First-principles data

Th2IrReI2 [R3m]
functional: r²SCAN
E_form: -0.89 eV per atom

AgBi2MgO6 [R3]
functional: r²SCAN
cell volume per atom: 13.7 A^3/atom

SrCd(SeCN)4 [P-1]
functional: r²SCAN
E_form: -0.09 eV per atom

LiNi2CrO4 [I4/mmm]
functional: r2SCAN+U
computed E_g: 2.64 eV

Ca4In2N [I41/amd]
functional: r2SCAN+rVV10
max. eigenvalue of the ω_p tensor: 2.93 eV
plasma frequency anisotropy (ω_p,max − ω_p,min): 1.43 eV

SrPb2Cl6 [P31m]
functional: vdW-DF-cx
E_form: -1.77 eV per atom

PbBr2 [P-62m]
functional: r2SCAN+rVV10
remark: without LO-TO splitting
maximum zone-center phonon frequency (no LO-TO splitting): 159 cm-1

Li4OBr2 [P-6]
functional: r2SCAN+rVV10
E_form: -1.73 eV per atom